First-principles data

When C$_{6}$N$_{4}$ (TCNE) in P2$_{1}$/c, no. 14 is calculated with the study of doping limits (r²SCAN+rVV10, against HSE06's band edges), the CBM energy minus n-type Fermi-level pinning energy is -1.26 eV and the p-type doping limit above the VBM is 0.93 eV.

We ran the study of doping limits (r²SCAN, against HSE06's band edges) on wurtzite BeO in P63mc and found that its CBM energy minus n-type Fermi-level pinning energy is 2.47 eV and its p-type doping limit above the VBM is 0.71 eV.

When Be$_{2}$SnGeP$_{4}$ in I$\bar{4}$, no. 82 is calculated with the study of doping limits (r²SCAN, against HSE06's band edges), the CBM energy minus n-type Fermi-level pinning energy is 0.09 eV and the p-type doping limit above the VBM is -0.11 eV.

When Cu$_{2}$InAlSe$_{3}$S in P1, no. 1 is calculated with the study of doping limits (r²SCAN, against HSE06's band edges), the CBM energy minus n-type Fermi-level pinning energy is 0.39 eV, the p-type doping limit above the VBM is -0.11 eV and the doping limit (lesser of n-type and p-type) is -0.11 eV.

We ran the study of doping limits (r²SCAN, against HSE06's band edges) on ZrSnSe3 in Pnma and found that its CBM energy minus n-type Fermi-level pinning energy is -0.12 eV.

We ran the study of doping limits (r²SCAN, against HSE06's band edges) on CaHgO$_{2}$ in R$\bar{3}$m, no. 166 and found that its CBM energy minus n-type Fermi-level pinning energy is 0.07 eV and its p-type doping limit above the VBM is -0.21 eV.

When ordered GeTe$_{0.75}$S$_{0.25}$ in P2/c, no. 13 is calculated with the study of doping limits (r²SCAN+rVV10, against HSE06's band edges), the CBM energy minus n-type Fermi-level pinning energy is 0.725 eV and the p-type doping limit above the VBM is -0.62 eV.

When AgZn$_{2}$AlSe$_{4}$ in I$\bar{4}$2m, no. 121 is calculated with the study of doping limits (r²SCAN, against HSE06's band edges), the CBM energy minus n-type Fermi-level pinning energy is 0.662 eV and the p-type doping limit above the VBM is 0.46 eV.

When MgCdSi$_{2}$P$_{4}$ in I$\bar{4}$, no. 82 is calculated with the study of doping limits (r²SCAN, against HSE06's band edges), the CBM energy minus n-type Fermi-level pinning energy is -0.18 eV and the p-type doping limit above the VBM is 0.25 eV.

When Al$_{4}$SiC$_{4}$ in P6$_{3}$mc, no. 186 is calculated with the study of doping limits (r²SCAN, against HSE06's band edges), the CBM energy minus n-type Fermi-level pinning energy is 0.80 eV, the p-type doping limit above the VBM is 1.20 eV and the doping limit (lesser of n-type and p-type) is 0.80 eV.

When Ag$_{2}$ZnSnTe$_{3}$S in Cm, no. 8 is calculated with the study of doping limits (r²SCAN+rVV10, against HSE06's band edges), the CBM energy minus n-type Fermi-level pinning energy is 0.052 eV.

When BaCdAl$_{4}$O$_{8}$ in Imm2, no. 44 is calculated with the study of doping limits (r²SCAN, against HSE06's band edges), the CBM energy minus n-type Fermi-level pinning energy is 0.50 eV.

When Zn2AsI in I-42d is calculated with the study of doping limits (r²SCAN+rVV10, against HSE06's band edges), the CBM energy minus n-type Fermi-level pinning energy is 0.79 eV and the p-type doping limit above the VBM is 0.28 eV.

When RbCu$_{2}$I$_{3}$ in Pnma, no. 62 is calculated with the study of doping limits (r²SCAN+rVV10, against HSE06's band edges), the CBM energy minus n-type Fermi-level pinning energy is 2.32 eV and the p-type doping limit above the VBM is 0.15 eV.

We ran the study of doping limits (r²SCAN, against HSE06's band edges) on brannerite-type cadmium metavanadate and found that its CBM energy minus n-type Fermi-level pinning energy is 0.36 eV and its p-type doping limit above the VBM is 1.62 eV.

When CsErCdTe$_{3}$ in Cmcm, no. 63 is calculated with the study of doping limits (r²SCAN+rVV10, against HSE06's band edges), the CBM energy minus n-type Fermi-level pinning energy is 0.43 eV, the p-type doping limit above the VBM is -0.27 eV and the larger of the n-type and p-type doping limits is 0.43 eV.